{"formula": "TiSeTe", "sg": "R3m", "case": "sheet, 1 layer", "xc": "PBE+D3(BJ)", "cleavage energy [J/m2]": 0.49}
{"formula": "CdI2-type FeBr2", "sg": "P-3m1", "case": "sheet, 4 layers", "xc": "r2SCAN+rVV10", "cleavage energy [J/m2]": 0.24}
{"formula": "orthorhombic GeS", "sg": "Pnma", "case": "sheet, 4 layers", "xc": "rVV10", "remark": "doubtful: the k-mesh, or the interpolation on it, may be too coarse", "cleavage energy [J/m2]": 0.52}
{"formula": "monoclinic S1 Se3 Sn2", "sg": "#12", "case": "free-standing 2D crystal, 2 layers thick", "xc": "PBE+D3(BJ)", "cleavage energy [J/m2]": 0.36}